PBEsol predicts that the band of the bend of OH bonded to Si (one mode per cell) at the reacting site after the step O-H* + HfCp(NMe2)3 → O-Hf(NMe2)3* + CpH on low-cristobalite SiO2(101) (single-silanol coverage: 4.9 nm⁻²) (slab model with a cell area of 1.6 nm²) (remark: such values missed their lab check in r2SCAN+rVV10; the product may have lower forms) has a ν̃_harm of 1305 1/cm.